| Compound | Space group | System | Functional | Remark | Result |
|---|---|---|---|---|---|
| HfS2 | - | sheet | TPSS | - | calculated VBM–CBM gap 1.37 eV |
| Hf3CN2 | P-3m1 | S atom occupying a N lattice site (S_{N}), 1 in every 8 substituted | MACE-MPA-0 (machine-learned potential) | - | substitution energy 2.16 eV |
| Li2AgP | P63/mmc | Mn substituting for Ag, 1 in 6 | PBEsol | - | lattice parameter a 4.248 angstrom; c lattice constant 7.615 angstrom; doped-site bond distance d_avg, averaged over the 9 nearest neighbours 2.654 angstrom; ΔV_atom/V_atom -1.424 % |
| TiZrCN | R3m | neutral Ti vacancy, 28-atom cell, from the pure elements | AM05 | doubtful: it includes the strain energy of another functional's geometry | defect formation enthalpy ΔH_f 6.22 eV |
| K2TaBiO6 | Fm-3m | - | PBE | - | Θ_D (elastic) 514.5 K |
| Pd2InSb | - | (100) film, about 8 Å thick (on the ordered crystal's own axes), with Au for the outermost In | PBE | - | work function 4.89 eV |
| Co2NiSi6 | Immm | - | BLYP | - | density of states N(E) averaged over approximately E_F ± 0.2 eV 0.225 states/eV per atom |
| ordered Sn0.5Ge0.25Si0.25 | P3m1 | - | PBEsol | - | lattice parameter a 4.240 angstrom; c lattice constant 14.16 angstrom |